fergusonite YNbO4 in C2/c by PBEsol => ⟨d_NN⟩ (Y site, 8-fold coordination) 2.342 Å